Task: estimate the DFT-r2SCAN result for a (021) slab of VS in P6_3/mmc.
Answer: surface formation energy 1.35 J/m^2

Q: What does DFT-r2SCAN give for Sc2ZrCo3Si3 in Pnma?
A: The formation energy per atom is -0.80 eV atom⁻¹.

Q: What does DFT-HSE06 give for Al2Si2O7 in C2/m?
A: The calculated E_g^dir is 7.35 eV, the mass density is 3.45 g/cm³ and the ΔE vs. competing phases is 94 meV/atom.
When Al2Si2O7 (metakaolinite) is measured, the density is 2.6 g/cm³ (298 K).

Task: estimate the RPBE result for a (0001) slab of Ta6In3C4 in P-3m1.
Answer: CO adsorption energy (RPBE) -0.06 eV